With r2SCAN meta-GGA, we obtain for the (310) surface of V3InN [Pm-3m] a work function φ of 3.98 eV. With r2SCAN meta-GGA, we obtain for the (211) VMo$_4$Si$_3$ surface [I4/mcm] a work function φ of 4.55 eV. With r²SCAN+rVV10, we obtain for the (110) Ca$_2$Au$_3$In$_5$ surface [Cmc2$_1$] a work function φ of 3.59 eV. With r2SCAN meta-GGA, we obtain for the (01$\bar{1}$3) V$_2$C surface [P$\bar{3}$m1] a work function φ of 4.05 eV. With r2SCAN meta-GGA, we obtain for the (211) surface of LiY2AlO [P4/mmm] a work function φ of 2.99 eV. With r²SCAN+rVV10, we obtain for the (301) Ba$_3$Sn$_2$ surface [P4/mbm] a work function φ of 2.71 eV. Calculations on the (101) TiTe$_3$ surface [P2$_1$/m] with r²SCAN+rVV10 yield a work function φ of 4.66 eV. With r2SCAN meta-GGA, we obtain for the (130) surface of TbNiGa4 [Cmcm] (no spin) a work function φ of 4.45 eV. With r²SCAN+rVV10, we obtain for the (101) surface of La2Te [Pnma] a work function φ of 3.10 eV. Calculations on the (211) Zr$_2$Be$_2$Tl surface [P4/mbm] with r2SCAN meta-GGA yield a work function φ of 4.12 eV. With r2SCAN meta-GGA, we obtain for the (011) Ba$_2$CaGe$_2$N$_2$ surface [P2$_1$/m] a work function φ of 2.42 eV. With r2SCAN meta-GGA, we obtain for the (111) La$_2$ZnSb$_4$ surface [P$\bar{4}$m2] a work function φ of 3.72 eV.